Computed values

HSE06 run on defect complex V_O + 2 H near the heterointerface of an amorphous HfO₂ film on amorphous In₂O₃, at a depth of 5.4 Å in amorphous HfO₂ from interface 1 (remark: one site in one model; one charge is only metastable; this method missed its lab check) finished: thermodynamic transition level ε(+2/+1) relative to the valence band maximum of amorphous In₂O₃ = 4.75 eV, thermodynamic transition level ε(+2/0) relative to the valence band maximum of amorphous In₂O₃ = 3.07 eV